Calculated properties

| Crystal | Symmetry | System | Functional | Remark | Result |
|---|---|---|---|---|---|
| Ba1 Na1 Sn2 | Amm2 | spin-orbit: if heavy | Eliashberg theory (on r2SCAN's linear response, with PBEsol's spin-orbit correction) | - | isotropic Eliashberg T_c 0.0 K; superconducting transition temperature from anisotropic Eliashberg theory in r2SCAN, including any correction for spin-orbit coupling 0.0 K; λ_ep 0.29; Allen-Dynes logarithmic average frequency ω_ln (r2SCAN, any SOC correction included) 8.2 meV; linear specific heat coefficient γ_el (r2SCAN, incl. any SOC correction) 3.89 mJ/(mol K²); λ⟨ω²⟩ (r2SCAN, with any SOC correction) 30 meV² |
| Cs3SbS3 | P213 | (100) surface | r2SCAN+rVV10 | - | surface energy 0.2 J/m² |
| Ag2 Ba1 Ge1 Te4 | I222 | (001)-oriented surface | r2SCAN meta-GGA | - | surface energy 0.3 J/m² |
| ordered In0.75Al0.25P | P-43m | - | PBEsol, with HSE06's band energies | - | acoustic-phonon contribution to the hole resistivity, to the nearest 5% 20 %; hole transport lifetime τ_tr 43 fs; μ_h (best axis, full matrix elements) 110 cm² V⁻¹ s⁻¹; abs(S) at n_h = 10¹⁸ cm⁻³ (same model) 490 μV/K; hole DOS effective mass from the HSE06 band structure 1.29 m0; weighted hole mobility μ(m*_DOS/m_e)^(3/2) 160 cm² V⁻¹ s⁻¹ |
| Ni2Ga | P63/mmc | (10-12) surface, no spin | r2SCAN meta-GGA | - | surface energy 1.8 J/m² |
| LiIn5O8 | F-43m | - | r2SCAN meta-GGA | - | κ_lat along the a axis at room temperature from the phonon Boltzmann equation in r2SCAN 11.72 W/m-K; b-axis lattice thermal conductivity at room temperature from the Boltzmann transport equation with r2SCAN 11.72 W/m-K; κ_L along c at room temperature (r2SCAN-BTE) 11.72 W/m-K; Λ_50 at room temperature (phonon BTE, r2SCAN) 113.5 nm; isotope-pure κ_ph at room temperature, averaged over directions (BTE, r2SCAN) 11.76 W/m-K; four-phonon scattering fraction for heat-carrying modes at room temperature from the Boltzmann transport equation with r2SCAN 4.7 % |
| As2 Pd1 Pr2 | P63/mmc | - | r2SCAN meta-GGA | - | ρ_calc 7.30 g/cm^3; E_compound − E_competing phases -1 meV per atom; DOS at E_F 0.24 per eV per atom |
| Hf1 Rh1 | Pm-3m | (110)-oriented surface | r2SCAN meta-GGA | - | surface energy 1.6 J/m² |
| Ta5Mo | P4/mmm | - | r2SCAN meta-GGA | - | magnetic moment per atom 0.0 μ_B/atom |
| MgCdZn2Se4 | I-42m | temperature: 300 | HSE06 hybrid DFT | - | BTE-predicted c-direction phonon thermal conductivity κ_ph at room temperature in HSE06 7.70 W/m-K |
| ordered HgSe0.75S0.25 | Pmn21 | (100)-oriented surface | r2SCAN+rVV10 | - | surface energy 0.3 J/m² |
| LiInSi2O6 clinopyroxene | - | - | DD-r2SCANH with spin-orbit coupling | - | calculated E_gap 7.7 eV |
| Au1 Pd2 Ti2 | Cmcm | (001)-oriented surface | DFT (PBEsol) | - | WF 4.5 eV |
| Ag1 Ga1 S4 Sn1 | I-4 | - | r2SCANh | without LO-TO splitting | highest optical phonon frequency at Γ 362 1/cm |
| orthorhombic zinc tin nitride | Pna21 | (320)-oriented surface | r2SCAN meta-GGA | may be polar | surface energy 1.7 J/m² |
| silver orthoborate | R-3c | - | DD-r2SCANH with spin-orbit coupling | - | DD-r²SCANH direct–fundamental gap difference E_g,dir − E_g 0.13 eV |